Task: estimate the r2SCAN result for Cr3Al (110) [Pm-3n] (half a plane of Al termination above 2 Cr).
Answer: surface energy 2.00 J/m²

Q: What does r2SCAN give for the (001) surface of Hf3N4 [C2/m] (ending in N over Hf)?
A: The surface energy is 1.47 J/m².

Task: estimate the r2SCAN result for Bi2TiO5 (110) [Cmc21] (Bi termination above O).
Answer: surface energy 0.68 J/m²

Q: What does r2SCAN give for Mn3As2 (101) [C2/m] (half a plane of Mn termination above half a plane of Mn, As, As, 2 Mn, half a plane of Mn, half a plane of Mn and As)?
A: The surface energy is 1.05 J/m².

Q: What does r²SCAN+rVV10 give for Ba3InSe4Cl (112) [I4/mcm] (half a plane of In2Cl2 termination above Se)?
A: The surface energy is 0.54 J/m².

Q: What does r2SCAN give for Li2Nd2Ge3 (001) [Cmcm] (LiGe termination above Nd2Ge)?
A: The surface energy is 0.94 J/m².

Task: estimate the r2SCAN result for GdPd2Si (010) [Pnma] (Pd termination above GdSi).
Answer: surface energy 1.54 J/m²

Q: What does r2SCAN give for CaSn(AsO4)2 (11-2) [C2/m] (O termination above O)?
A: The surface energy is 0.72 J/m².

Task: estimate the r²SCAN+rVV10 result for CsSeCN (100) [Pnma] (Se termination above CsC).
Answer: surface energy 0.23 J/m²

Task: estimate the r2SCAN result for barite-type BaBeF4 (100) (Ba termination above F).
Answer: surface energy 0.66 J/m²

Q: What does r2SCAN give for the (10-10) surface of NdCuIn [P-62m] (ending in half a plane of NdCuIn over In)?
A: The surface energy is 1.25 J/m².

Q: What does r2SCAN give for BaCaCoN2 (010) [C2/m] (BaCaCoN2 termination above BaCaCoN2)?
A: The surface energy is 0.67 J/m².

Task: estimate the r2SCAN result for ordered SrIn0.5Ga3.5 (112) [P-4m2] (2 Ga termination above Sr2InGa3).
Answer: surface energy 0.64 J/m²

Task: estimate the r²SCAN+U result for MgFeF4 (010) [Cmmm] (F termination above MgFeF2).
Answer: surface energy 0.73 J/m²

Q: What does r2SCAN give for ScCu2Si2 (103) [I4/mmm] (Cu termination above Si)?
A: The surface energy is 1.42 J/m².

Task: estimate the r2SCAN result for the (20-1) surface of Ba2Ca(BO3)2 [C2/m] (ending in BO over Ba).
Answer: surface energy 0.77 J/m²